Computed values

| compound | symmetry | case | method | mean electron mass [electron masses] |
|---|---|---|---|---|
| Ca3Al2O6 | R-3, #148 | carriers: electrons | HSE06 with spin-orbit coupling where it matters, over all directions | 0.46 |
| β-SnB4O7 | - | - | HSE06 with spin-orbit coupling where it matters, over all directions | 0.65 |
| monticellite (CaMgSiO4) | Pnma, #62 | - | HSE06 with spin-orbit coupling where it matters, over all directions | 0.47 |
| Ag2AlBS4 | I-4, #82 | - | r²SCAN+rVV10, without spin-orbit coupling, over all directions | 0.30 |
| monoclinic HfMo2O8 | C2/c, #15 | - | r²SCAN+rVV10 | 2.13 |
| dolomite-type SrSn(BO3)2 | - | - | HSE06 with spin-orbit coupling where it matters, over all directions | 0.66 |
| spinel MgSc2Se4 | Fd-3m | - | r²SCAN+rVV10, without spin-orbit coupling, over all directions | 0.57 |
| HgGeN2 | Pna2_1, #33 | - | HSE06 with spin-orbit coupling where it matters, over all directions | 0.14 |
| 2H-AuAlO2 | P6_3/mmc, #194 | - | r²SCAN, without spin-orbit coupling, over all directions | 0.59 |
| LaAg3S3 | R-3, #148 | carriers: electrons | HSE06 with spin-orbit coupling where it matters, over all directions | 0.28 |
| chalcopyrite MgSiAs2 | I-42d, #122 | carriers: electrons | HSE06 with spin-orbit coupling where it matters, over all directions | 0.35 |
| B3 BeTe | - | - | r²SCAN+rVV10 | 0.37 |
| SrSbO2Cl | Cmcm, #63 | - | r²SCAN+rVV10 | 0.80 |
| dolomite-type CaSn(BO3)2 | - | - | r²SCAN, without spin-orbit coupling, over all directions | 0.72 |
| BiSc3S6 | P2_1/m, #11 | - | r²SCAN+rVV10 | 1.17 |
| SrTm2S4 | Pnma, #62 | - | r²SCAN, without spin-orbit coupling, over all directions | 0.50 |